DFT results

formula & symmetry & case & functional & remark & result \\
\hline
Ir5Fe & Pm & at 4 GPa & DFT (PBEsol) & doubtful: a label or description may not fit the structure that was computed & cell parameter a 2.698 Å; cell length b 4.323 Å; c lattice constant 7.094 Å \\
HfTaTi$_{2}$O$_{8}$ & C2/m & - & DFT (r2SCAN) & - & cell parameter a 9.421 Å; cell length b 6.171 Å; c lattice constant 4.702 Å; crystallographic density D$_{x}$ 7.086 g/cc; average nearest-neighbor distance ⟨d$_{NN}$⟩ 1.994 Å; angle β between the conventional lattice vectors a and c 90.64 deg \\